First-principles data

With optB88-vdW, we obtain for the Al2Nb3ZrC2 (11-20) surface in P3m1, No. 156 (d_slab = 6.3 Å) an electron work function of 3.08 eV.
With r2SCAN, we obtain for the ordered Zr0.5Ti0.5Ge0.5Si1.5 (100) surface in C2, No. 5 (d_slab = 8.7 Å) an electron work function of 4.06 eV.
Calculations on the SnPd2P (100) surface in Pnma, No. 62 (d_slab = 13.8 Å) with r2SCAN yield an electron work function of 4.42 eV.
Calculations on a (001) film of HfZr2Rh3 (about 15 Å thick (on the ordered crystal's own axes), with Ir for the outermost Rh) with HISS (remark: doubtful) yield an electron work function of 4.13 eV.
With OFR2, we obtain for the Al5Fe (001) surface in Pmma, No. 51 (d_slab = 13.9 Å) an electron work function of 4.28 eV.
Calculations on a (10-10) thin film of Bi2Sn3PdSr3 (roughly 14 angstroms thick, using the ordered phase's crystallographic axes) with PBEsol yield an electron work function of 3.02 eV.
With HSEsol, we obtain for the (010) surface of AuSn3Sb in P21/c (8.9 Å film) an electron work function of 4.29 eV.
With PBEsol, we obtain for the W2Nb5 (100) surface in I4/mmm, No. 139 (d_slab = 4.8 Å) an electron work function of 3.65 eV.
Calculations on the Rh2Ti2Y (100) surface in I4/mmm, No. 139 (d_slab = 8.4 Å) with r2SCAN+SOC yield an electron work function of 3.74 eV.
With HSE06, we obtain for a 2D form of Mn3VTe8 an electron work function of 5.21 eV.
With MS-B86bl, we obtain for the UGeO4 (001) surface in I4_1/a, No. 88 (d_slab = 5.5 Å) (remark: doubtful) an electron work function of 4.17 eV.
Calculations on the (0001) surface of Ti2VMo2 in R-3m (13.5 Å film) with r2SCAN+SOC yield an electron work function of 3.53 eV.